Simulation summary

## uncovered (111) face of CoSi<sub>2</sub> with a terminal silicon–cobalt–silicon trilayer, Cl atom (bonded to W, and to Si of the surface; one of 2 alike) of intact adsorbed WOCl4, coverage 0.91 per nm²
r2SCAN+rVV10 results
remark: partly dissociated, with a bond stretched by over 18%; at best metastable, as a reacted form is lower
d(Cl–W): 2.49 Å
distance from adsorbate Cl to the bonded surface Si atom: 2.38 Å
z coordinate relative to the highest non-hydrogen atom of the slab without adsorbate: 2.1 Å